{"formula": "FrAt", "sg": "Pm-3m, No. 221", "xc": "r2SCAN+rVV10", "bulk modulus [GPa]": 13}
{"formula": "Y2Bi12HfRuO24", "sg": "R-3, No. 148", "xc": "r2SCAN meta-GGA", "bulk modulus [GPa]": 61}
{"formula": "Ta2NbO4(PO4)2F", "sg": "P21/c, No. 14", "xc": "r2SCAN+rVV10", "bulk modulus [GPa]": 69}
{"formula": "Sc8Hf2N9", "sg": "P-1, No. 2", "xc": "r2SCAN meta-GGA", "bulk modulus [GPa]": 202}
{"formula": "Cd(OH)F", "sg": "P212121, No. 19", "xc": "r2SCAN meta-GGA", "bulk modulus [GPa]": 87}
{"formula": "Sc2Ti2O5Se2", "sg": "I4/mmm", "xc": "r2SCAN meta-GGA", "bulk modulus [GPa]": 46}
{"formula": "CsBa4O4", "sg": "Cmcm, No. 63", "xc": "r2SCAN+rVV10", "bulk modulus [GPa]": 18}
{"formula": "Ca2HfO3", "sg": "P63/mmc, No. 194", "xc": "r2SCAN meta-GGA", "bulk modulus [GPa]": 155}
{"formula": "MgNi2(BO3)2", "sg": "Pnnm, No. 58", "xc": "r2SCAN+U", "bulk modulus [GPa]": 160}
{"formula": "Pd3Al5", "sg": "R-3m, No. 166", "xc": "r2SCAN meta-GGA", "bulk modulus [GPa]": 131}
{"formula": "MnHf3Se7", "sg": "P-3", "xc": "r2SCAN+U", "bulk modulus [GPa]": 37}
{"formula": "PtGe2", "sg": "Fm-3m, No. 225", "xc": "r2SCAN meta-GGA", "bulk modulus [GPa]": 130}
{"formula": "Gd2CrSiO8", "sg": "I-4m2", "xc": "r2SCAN meta-GGA", "bulk modulus [GPa]": 137}
{"formula": "MgTi2CN2", "sg": "P-3m1, No. 164", "xc": "r2SCAN meta-GGA", "bulk modulus [GPa]": 229}
{"formula": "CdInPTe", "sg": "R3m, No. 160", "xc": "r2SCAN+rVV10", "bulk modulus [GPa]": 54}
{"formula": "rhodonite (MnSiO3)", "sg": "P-1", "measured": "MnSiO3 (clinopyroxene P21/c): bulk modulus = 102 GPa", "xc": "r2SCAN+U", "bulk modulus [GPa]": 102}